Crystal	Case	Method	Average distance from each atom to its closest neighbor [angstrom]	Distance from selenium to the closest atom in its first coordination shell [angstrom]	Longest center-to-vertex distance in the Se coordination polyhedron [angstrom]
1T-TiSe2	+3% biaxial strain in (0001), no Poisson relaxation	PBE+D3(BJ)	2.566	2.566	2.566